MACE-MPA-0 (machine-learned potential) gives FeCo3Pt3 [R3m] a formation enthalpy of -0.03 eV/atom.